Formula	System	Theory	Remark	Result
bare GaAs (110) substrate	C atom (bonded to 3 H and Ga; C-Ga 2.01 Å; one of 2 alike) of intact adsorbed GaMe3, coverage 0.74 × 10¹⁴ cm⁻²	r²SCAN+rVV10	at best metastable, as a reacted form is lower	d_min(C–H) 1.09 Å; longest C–H bond 1.10 Å; perpendicular height above the outermost heavy atom of the adsorbate-free substrate 1.7 Å
hydroxylated wurtzite ZnO(10-10), with 3.0 terminal OH, 3.0 bridging OH and 3.0 H2O per nm² of surface	C atom (in C6H18HfN3; bonded to 3 H and N; one of 6 alike) of the adsorbed product of the step O-H* + Hf(NMe2)4 → O-Hf(NMe2)3* + HNMe2, coverage 0.75 × 10¹⁴ cm⁻²	r²SCAN+rVV10	the product may have lower forms	d_min(C–H) 1.09 Å; longest C–H bond 1.10 Å; C-N bond distance 1.45 Å; perpendicular height above the outermost heavy atom of the adsorbate-free substrate 2.2 Å
monoclinic ZrO2(-111) hydroxylated to 4.5 bridged OH groups/nm²	C atom (in C4H12N2Zr; bonded to 3 H and N; one of 4 alike) of the adsorbed product of the step O-H* + O-Zr(NMe2)3* → (O)2Zr(NMe2)2* + HNMe2 (earlier: Zr(NMe2)4 binds at O-H and loses NMe2 as HNMe2), coverage 0.75 × 10¹⁴ cm⁻²	r²SCAN+rVV10	the product may have lower forms	d_min(C–H) 1.09 Å; longest C–H bond 1.10 Å; C-N bond distance 1.45 Å; perpendicular height above the outermost heavy atom of the adsorbate-free substrate 2.5 Å
adsorbate-free Ge(100) with buckled Ge-Ge dimers in a p(2×2) arrangement	C atom (bonded to 3 H and C; 2.1 Å above the adsorbate-free surface's top heavy atom; one of 2 alike) of intact adsorbed AlEt3, coverage 0.78 × 10¹⁴ cm⁻²	r²SCAN+rVV10	at best metastable, as a reacted form is lower	d_min(C–H) 1.09 Å; longest C–H bond 1.11 Å; bond length d(C-C) 1.53 Å
bare TiN (100) substrate	C atom (in C4H13N2Si; bonded to 3 H and N; one of 4 alike) of the adsorbed product of the step SiH(NMe2)3 → SiH(NMe2)2* + NMe2*, coverage 0.86 × 10¹⁴ cm⁻²	r²SCAN+rVV10	the program warned about the relaxation's electronic state; the product may have lower forms	d_min(C–H) 1.09 Å; longest C–H bond 1.10 Å; C-N bond distance 1.45 Å; perpendicular height above the outermost heavy atom of the adsorbate-free substrate 5.2 Å
bare Mo(110)	C atom (bonded to 2 H, N and C; C-N 1.47 Å, C-C 1.52 Å; one of 5 alike) of intact adsorbed Hf(NEt2)4, coverage 0.65 per nm²	r²SCAN+rVV10	-	d_min(C–H) 1.10 Å; longest C–H bond 1.13 Å; perpendicular height above the outermost heavy atom of the adsorbate-free substrate 2.7 Å
clean m-HfO2(-111)	C atom (bonded to 3 H and Al) of intact adsorbed AlMe2(OiPr), coverage 0.76 × 10¹⁴ cm⁻²	r²SCAN+rVV10	-	d_min(C–H) 1.09 Å; longest C–H bond 1.10 Å; C-Al bond distance 1.95 Å; perpendicular height above the outermost heavy atom of the adsorbate-free substrate 2.9 Å
Ru(0001) surface with a 1/4 ML p(2×2) oxygen adlayer in hcp hollow sites	C atom (in CH3; bonded to 3 H, and to Ru of the surface) of the adsorbed product of the step InMe3 → InMe2* + Me*, coverage 0.99 × 10¹⁴ cm⁻²	r²SCAN+rVV10	the product may have lower forms	d_min(C–H) 1.09 Å; longest C–H bond 1.10 Å; distance from adsorbate C to the bonded surface Ru atom 2.15 Å; perpendicular height above the outermost heavy atom of the adsorbate-free substrate 1.0 Å
uncovered (110) face of tantalum	C atom (bonded to 3 H and N; one of 4 alike) of intact adsorbed SiMe2(NMe2)2, coverage 0.81 × 10¹⁴ cm⁻²	r²SCAN+rVV10	at best metastable, as a reacted form is lower	d_min(C–H) 1.09 Å; longest C–H bond 1.10 Å; C-N bond distance 1.50 Å; perpendicular height above the outermost heavy atom of the adsorbate-free substrate 3.2 Å
AlN (10-10) face with all top aluminum sites singly occupied by NH2 and all top nitrogen sites singly occupied by hydrogen	C atom (in C4H13N2Si; bonded to 3 H and N; one of 4 alike) of the adsorbed product of the step N-H* + SiH(NMe2)3 → N-SiH(NMe2)2* + HNMe2, coverage 1.08 × 10¹⁴ cm⁻²	r²SCAN+rVV10	the product may have lower forms	d_min(C–H) 1.09 Å; longest C–H bond 1.10 Å; C-N bond distance 1.45 Å; perpendicular height above the outermost heavy atom of the adsorbate-free substrate 3.4 Å
SiO2(101) (α-cristobalite, single SiOH: 4.9 nm⁻²)	C atom (in C12H31GaN3; bonded to 2 H, N and C; C-N 1.47 Å, C-C 1.52 Å; one of 4 alike) of reacted Ga(NEt2)3 (turned into C12H31GaN3 (with H from the slab, on O)), coverage 0.61 × 10¹⁴ cm⁻²	r²SCAN+rVV10	other products may be lower	d_min(C–H) 1.09 Å; longest C–H bond 1.10 Å; perpendicular height above the outermost heavy atom of the adsorbate-free substrate 2.8 Å
pristine β-Si3N4(0001)	C atom (bonded to 2 H and C, and to Si of the surface) of intact adsorbed GaEt3, coverage 0.67 × 10¹⁴ cm⁻²	r²SCAN+rVV10	the surface is metastable, as it has a lower form; partly dissociated, with a bond stretched by over 18%; at best metastable, as a reacted form is lower	d_min(C–H) 1.10 Å; longest C–H bond 1.11 Å; bond length d(C-C) 1.53 Å; distance from adsorbate C to the bonded surface Si atom 1.89 Å; perpendicular height above the outermost heavy atom of the adsorbate-free substrate 1.4 Å